Simulation summary

Crystal & Space group & System & Method & Remark & Result \\
\hline
an O vacancy near the interface of amorphous La2O3 on amorphous SiO2 & - & 1.2 Å into the amorphous SiO2 from interface 1, total charge 0, reaction: Si-Si + HF → Si-F + H-Si & RPBE + transition-state theory with a kT/h prefactor & one path at one site in one model; may include a change elsewhere in the stack; the products have a lower arrangement; not checked against measurements & base-10 logarithm of the reverse rate constant (s⁻¹) including zero-point energy at 125 °C -12.7; base-10 logarithm of the reverse rate constant (s⁻¹) including zero-point energy at 400 °C -2.0 \\
transition state of the gas-phase ligand exchange TaH3Cp2 + AlCl3 → TaH3CpCl + AlCpCl2 & - & singlet channel, step 1 out of 2 & ωB97X-D3(BJ) & - & r(Al–C) for the bond made in the reaction 2.04 Å; bond order (Mayer) of the Al–C bond formed on going from reactants to products 0.68 \\
HF2⁻-mediated Si–N bond breaking in the Si(OH)3-NH2 cluster model of silicon nitride in water & - & 1 M etchant, no further explicit water, associative path & ωB97M-V/C-PCM//B3LYP-D4 & this method missed its lab check; with so few waters the barrier may be far off; ωB97M-V's Si-N barriers are far below those from measured etch rates & overall free-energy barrier ΔG‡ (25 °C, largest climb from the reactants or any earlier minimum) 52.5 kJ mol⁻¹; decadic logarithm of the Eyring–Polanyi rate per bond in s⁻¹ at 25 °C with etchant at 1 mol dm⁻³ 3.6 \\
Si2H6 adsorbed on bare monoclinic HfO2(001) & - & coverage 0.95 per nm², reacted: split into Si2H5 (on Hf and O) and H (on Hf), 1 Si-H bond opened & RPBE-D3//r²SCAN+rVV10 & not checked against measurements; the surface is metastable, as it has a lower form; other products may be lower & adsorption energy of the reacted state relative to the gas-phase molecule (negative if exothermic) -1.49 eV \\
1T-SnS2-monolayer-supported Zn2 cluster & - & putative global minimum, unreacted with the surface & HSE06+D3(BJ)//r²SCAN+rVV10 & the same calculation in r2SCAN+rVV10 missed its lab check & cluster binding energy per atom with respect to atoms in vacuum (> 0 if bound) 0.79 eV \\
polar o-Hf0.5Zr0.5O2 with 6.25% of the cations replaced by Ba and 3.12% of the O sites left vacant as compensation & - & (001) film with εxx = εyy = -2% in the film plane, one Hf15Zr15Ba2O62 SQS supercell, homogeneous reversal via space group Pbcm, O atoms traversing the cation planes & r2SCAN & the same calculation in r2SCAN+rVV10 missed its lab check; real films switch at far lower fields & intrinsic coercive field from the maximum slope of the switching path, forward 16.2 MV/cm; Ec,int from the path's maximum slope, backward direction 18.0 MV/cm \\
quartz (silica) & P3221 & Ga–Sn defect pair (Ga_{Si}–Sn_{Si}), charge 0, spin 1/2, about C1 symmetry, nucleus: Ga with 4 O at 1.75 to 1.98 Å, part of the defect, 1.98 Å from the atom with the most spin & HSE06 & - & ⁶⁹Ga quadrupole coupling constant 66.0 MHz; asymmetry parameter η 0.20; integrated spin magnetization in the atom's Voronoi volume -0.009 electrons; l = 0 projected spin population in the atom's PAW sphere -0.003 electrons; spin-up minus spin-down p occupation in the atom's PAW sphere -0.009 electrons; d-projected spin magnetization within the atom's PAW sphere -0.001 electrons \\
β-Si3N4(0001) with 6.0 OH and 6.0 NH per nm² & - & surface O atom (bonded to H and Si, and to Al of the adsorbate; donating an H bond to N; 0.1 Å below the adsorbate-free surface's top heavy atom) beside intact adsorbed AlMe2(OiPr), coverage 0.67 per nm² & HSE06 ΔSCF on r²SCAN+rVV10 geometries & its lab check passed, but had no case like this; the surface is metastable, as it has a lower form & binding energy Eb of the oxygen 1s level with respect to the vacuum level of the surface without adsorbates (calibrated to one measured line) 538.32 eV \\
zirconium nitride (ZrN) & Fm-3m & Be diffusion via vacancies, substitutional on the N site, paired with V_N & r2SCAN & - & net Bader charge of the Be atom in the transition state 0.35 e; magnetic moment of Be at the transition state 0 μ_B; relaxation volume ΔV_rel at the transition state 9.6 Å³; minimum Be-N distance at the transition state 1.71 Å; minimum Be-Zr distance at the transition state 2.15 Å \\
Ti on Si's site with added H near the interface of nitrided SiO2 on the polar faces of 4H-SiC & - & 3.1 Å into the 4H-SiC from interface 1, the Si face, (0001), of 4H-SiC against nitrided SiO2 & HSE06 & one site in one model; its depth differs with its charge & net spin polarization N↑ − N↓ in charge state -1 0.00 μ_B \\
vanadium (V) & Im-3m & migration of the Cl interstitial & r²SCAN + harmonic transition-state theory & not checked against measurements; run without spin, though r2SCAN would give the crystal moments & base-10 logarithm of the diffusivity D (m²/s) at 100 °C -16.2; base-10 logarithm of the diffusivity D (m²/s) at 400 °C -12.0; base-10 logarithm of the diffusivity D (m²/s) at 800 °C -10.0; activation energy for diffusion from the Arrhenius slope at 400 °C 0.69 eV; log10 D0 (D0 in m²/s, T = 400 °C) -6.8 \\
reaction Ru(Me-amd)2(CO)2* → Ru(Me-amd)(CO)2* + Me-amd* on Ru(0001) precovered with 5.7 NH per nm² & - & 1.59 nm² cell, Me-amd: N,N'-dimethylacetamidinate & harmonic transition-state theory on RPBE//rev-vdW-DF2 & may be too fast, as any rise to the separated fragments isn't counted; the reactant is unbound in this method, so this means little & decadic logarithm of the forward rate coefficient in s⁻¹ at 200 °C 7.4; decadic logarithm of the forward rate coefficient in s⁻¹ at 300 °C 8.4; decadic logarithm of the forward rate coefficient in s⁻¹ at 400 °C 9.2 \\
diamond-cubic Ge & Fd-3m & Al on Ge's site next to S on Ge's site, at the measured lattice, charge 0, spin 1/2, about C3v symmetry, nucleus: Ge with 4 Ge at 2.45 to 2.46 Å, 9.78 Å from the atom with the most spin, mean of 3 alike & r²SCAN on HSE06 geometries & the cell is far too small for this state; sensitive to the k-mesh; rough, as it's sensitive to the k-mesh; the isotropic part lacks core polarization & ⁷³Ge isotropic HF parameter a -6.47 MHz; ⁷³Ge axial hyperfine parameter b (defined by A∥ = a + 2b) -0.11 MHz \\
interstitial molecular O2 in low-density amorphous InGaZnO4 (ρ = 4.75 g/cm³) & - & located by a void, where at net charge 0 it sits as triplet molecular O2, one end forming a 2.42 Å Zn–O bond and the other O free of metal bonds & HSE06 (relaxed in HSE06) & a learned potential made the glass; not checked against measurements, and a related check on crystals missed; one site in one model & (1-/2-) CTL below the CBM 0.34 eV \\
thermal ALD of Ni2Al3 on Al-terminated Ni2Al3(10-11) from NiCp(NO), then Al(CH3)3, then H2 & - & doses: 10 Pa for 2 s then 100 Pa for 10 s then 100 Pa for 10 s, with 5 s purges & a mean-field microkinetic model on rev-vdW-DF2 (worse than guessing on published processes) & this model missed its lab check; growth from the precursor alone may be false; the model has no sink for the precursor's carbon, so any that stays limits growth; saturation is unsure, as dense layers rebuild the surface; no growth of Ni2Al3, with solid AlN favoured; that may be false, as this functional puts deposition too far uphill & net GPC (Al, 100 °C) 0.00 atoms/nm²; net GPC (Ni, 100 °C) 0.00 atoms/nm² \\
clean (111) facet of bixbyite-structured In2O3 & - & Si atom (in Cl3Si; bonded to 3 Cl, and to O of the surface) of reacted SiCl4 (split into Cl3Si (on O) and Cl (on In)), coverage = 0.56/nm2 & r²SCAN ΔSCF on r²SCAN+rVV10 geometries & not checked against measurements; other products may be lower & Si 2p3/2 core-level shift with respect to Si bound to 4 Cl atoms in gaseous SiCl4 -1.37 eV; initial-state Si 2p3/2 chemical shift referenced to Si bonded to 4 Cl atoms in the free SiCl4 molecule -0.34 eV; final-state contribution to the Si 2p3/2 core-level shift relative to Si bonded to 4 Cl in gas-phase SiCl4 -1.03 eV \\